Na2PbNiF6 [C2/m]
functional: r2SCAN+U
sizes of spin moments (with spin-orbit coupling, Ni): 1.74 μB

Fe2NiPd intermetallic [I4/mmm]
functional: DFT (r2SCAN)
unscreened plasma energy of free electrons: 6.91 eV
least unscreened plasma energy over polarisations: 6.67 eV
lowest plasmon: 10.37 eV
plasmonic quality −ε1/ε2 at 633 nm: 0.31
sunlight absorbed by an opaque piece: 34 %
daylight through a 10 nm film: 20 %